Formula, Symmetry, Case, Method, Remark, Result, lab value
CKN, "Cc, monoclinic", pressurized to 0.5 GPa, DFT-PBEsol, -, median energy of optical excitations 9.705 eV, -
BeHgSe2Te2Zn2, "P1, triclinic", -, hybrid DFT (HSE06), -, conduction-band effective mass 0.13 mₑ, -
Al4MnNi2, "R-3m, rhombohedral", -, PBEsol+DMFT, -, largest lasting magnetic moment of any d shell in the paramagnetic regime 1.841 Bohr magnetons; largest instantaneous d-shell magnetic moment 2.484 Bohr magnetons; mass enhancement m*/m 3.005, -
Nb2Si2Ta, "P4/mbm, tetragonal", -, DFT (LDA), -, DOS near E_F (about ±0.2 eV) 0.624 states/eV per atom, -
Fe2Mn3NiPt2, "Pmm2, orthorhombic", ε_biax = +3% in the (001) plane, DFT-PBEsol, -, d_max from Pt to its first coordination shell 3.025 angstrom; out-of-plane strain normal to (001) -4.389 %, -
Zr2AuGa3, R-3m, -, PET-OMat-S (machine-learned potential), -, shear modulus (VRH average) 64.64 GPa; aggregate Young's modulus Y (VRH) 163.9 GPa; stiffness matrix element C11 201.6 GPa; stiffness matrix element C12 64.63 GPa; stiffness matrix element C13 77.91 GPa; stiffness matrix element C33 215.7 GPa, -
Br6CaInPbTl, "R3, rhombohedral", -, TASK, doubtful, conduction-band effective mass 1.19 mₑ, -
Mo2Se6W, "P-6m2, hexagonal", ε_biax = +3% in the (0001) plane, GFN1-xTB (tight binding), doubtful: it relaxed to a cell whose proportions differ from the given one's by over 8%, conduction-band effective mass 0.98 mₑ, -
CuTa4W5, "P4/mmm, tetragonal", -, DFT (r2SCAN), -, mean atomic volume 16 Å3/atom, -
Nb4Ni9Ti2, "P-1, triclinic", -, HSE12s, doubtful: it includes the strain energy of another functional's geometry, total energy with respect to the Cm-ordered phase -0.618 meV/atom, -
CsInS2, R-3m, on the lattice of CsScS2, r²SCAN0, -, computed minimum vertical band gap 4.319 eV, -
FeSi, "Pm-3m, cubic", -, hybrid DFT (HSE06), -, computed bandgap energy 0.0 eV, "FeSi (B20, P213): band gap = 0.06 eV (approximate value)"
InSeCl7, P1, at 4 GPa, r²SCAN+D4, -, computed bandgap energy 3.3 eV, -
CrF6Tl, "R-3, rhombohedral", -, DFT (r2SCAN), -, incompressibility 33 GPa, -
Mg3Nb2O8, "C2/m, monoclinic", uniaxial [100] strain of -3%, hybrid DFT (HSE06), -, computed minimum vertical band gap 6.070 eV; median energy of optical excitations 10.03 eV, -
Tl2VCl5Br, I4mm, -, PET-OMat-S (machine-learned potential), -, mean atomic volume 28 Å3/atom, -
C2GeN4, "Pn-3m, cubic", -, MACE-MPA-0 (machine-learned potential), -, heat of formation 0.2 eV atom⁻¹, -
Ba3Ge2Si2, "Immm, orthorhombic", ε_biax = +2.25% in the (001) plane, PET-OMAD-S (machine-learned potential), -, total energy per atom referenced to zero strain 6.108 meV/atom; half-trace of the in-plane stress tensor (compression negative) 1.486 GPa, -
C7H3ClN2O2, "P-1, triclinic", pressurized to 3 GPa, rVV10, doubtful, directionally averaged hole effective mass (harmonic mean) 2.958 mₑ, -
O4SiZr, "R-3m, rhombohedral", -, optB86b-vdW, -, heat of formation -2.7 eV atom⁻¹, "O4SiZr (zircon, I41/amd): formation enthalpy = -2033.4 kJ/mol, or -3.5125 eV/atom"
GeNb2O6, "C2/c, monoclinic", -, DFT-PBEsol, -, conduction-band effective mass 1.37 mₑ, -
CClF3, "Cmc21, orthorhombic", pressurized to 3 GPa, r²SCAN+rVV10, -, mean atomic volume 13 Å3/atom, -
F2Xe, "I4/mmm, tetragonal", -, mBEEF, -, conduction-band effective mass 1.66 mₑ, -
FeHf2Si, "Pmmn, orthorhombic", -, TM, -, net magnetization 0.2 Bohr magnetons per atom, -
CoPt2Sc3, "P4/mmm, tetragonal", -, DFT (r2SCAN), -, net magnetization 0.1 Bohr magnetons per atom, -
CCl4, "I-42m, tetragonal", -, r²SCAN+D3(BJ), -, directionally averaged hole effective mass (harmonic mean) 2.197 mₑ; median energy of optical excitations 11.32 eV, -
PtSe8Sn2Ta, "P3m1, trigonal", -, r²SCAN+rVV10, -, heat of formation -0.5 eV atom⁻¹, -
GeO5Sc2, "C2/c, monoclinic", uniaxial [010] strain of -1%, DFT (r2SCAN), -, "lowest ω_opt(Γ) (< 0 if imaginary) 98.10 cm⁻¹; relative permittivity ε_r (electronic contribution, averaged over directions) 3.672; direction-averaged n(0) 1.916", -
C4H4GaI3N2, P-1, -3.6% biaxial strain in the (010) plane, HSE06+D3(BJ), -, computed minimum vertical band gap 3.227 eV, -
CaCoIn, "Pnma, orthorhombic", -, r²SCAN+rVV10, "doubtful: a missing or small moment may come from starting with too little spin, or none", DOS near E_F (about ±0.4 eV) 0.964 states/eV per atom, -
Mg2NbO3, "C2/m, monoclinic", -, LAK, "doubtful: a missing or small moment may come from starting with too little spin, or none", DOS near E_F (about ±0.4 eV) 0.328 states/eV per atom, -
TiNb6C2N5, Imm2, -, DFT (r2SCAN), -, crystallographic density D_x 7.728 g cm⁻³; avg. NN distance r_NN 2.182 angstrom; length of lattice vector a 3.119 angstrom; lattice parameter b 4.399 angstrom; c-axis lattice parameter 21.91 angstrom; avg. NN distance at the Ti site (6 neighbors) 2.168 angstrom, -